* AlN2Sc in No. 8: B3LYP calculated smallest direct gap 2.241 eV
* Ni2Si2Zr in No. 139, under biaxial strain of +2% in the (100) plane, other dimensions fixed: r²SCAN+SOC density of states within about 0.2 eV of the Fermi level 0.580 states/eV per atom
* Hf2In2C in R-3m: v2-sregTM density of states within about 0.2 eV of the Fermi level 0.362 states/eV per atom
* thortveitite-type scandium pyrogermanate in No. 12: HLE16 calculated smallest direct gap 4.384 eV